First-principles data

Mo3Bi (space group Pm-3n) by r²SCAN → longitudinal speed of sound in a polycrystal 5.145 km/s, transverse speed of sound in a polycrystal 2.557 km/s, elastic Debye temperature 330.1 K